First-principles data

compound	system	theory	remark	stable charge state q for any EF in the a-InGaZn4O7 gap [e]
Zn-site Al with added H close to the a-HfO2/a-InGaZn4O7 interface	0.1 Å into the a-InGaZn4O7 from interface 1	HISS	one site in one model; shallow levels aren't counted	2
interstitial H near the interface of amorphous Al2O3 on amorphous InGaZn4O7	4.4 Å into the amorphous InGaZn4O7 from interface 2, bonded to 1 O at charge +1, bonded to 1 In + 1 Zn at charge -1	HISS	one site in one model; shallow levels aren't counted	1